Simulation summary

Calculations on Ca3Sc4O9 (#12) with PBEsol yield a theoretical bandgap of 2.85 eV.
With r2SCAN, we obtain for Ba4Sr2Ti2V3O16 (#139) a bulk modulus B of 164 GPa.
Calculations on Sc2GaTe (#194) with r2SCAN yield a cell volume per atom of 23.2 Å3/atom.
Calculations on a (051)-oriented MgPt3Sn5 surface (#44) with PBEsol yield a surface formation energy of 0.84 J/m^2.
With r2SCAN, we obtain for a (11-20)-oriented CuSe surface (#186) a surface formation energy of 0.47 J/m^2.
With r2SCAN, we obtain for WRe (#38) a shear elastic modulus of 140 GPa and a Young modulus of 371 GPa.
With r2SCAN+rVV10, we obtain for ZrCu2As2 (#194) a magnetic moment of 0.00 μ_B/atom.
Calculations on Hf8ON2 (#12) with r2SCAN yield a ΔEf of -1.26 eV atom⁻¹.
With r2SCAN+rVV10, we obtain for HgSb2O6 (#162) a ΔEf of -1.34 eV atom⁻¹.
Calculations on LuAlO3 (#161) with r2SCAN yield a bulk modulus B of 168 GPa.
Calculations on La2CuGaO6 (P21/c) with r2SCAN yield a largest site-resolved magnetic moment of 0.79 μ_B, a magnetization of 0.00 T and an E(lowest non-FM order) − E(FM) of -172 meV per magnetic atom.
With r2SCAN+rVV10, we obtain for La3Zn3As3N2 (P21/m) a magnetic moment of 0.00 μ_B/atom.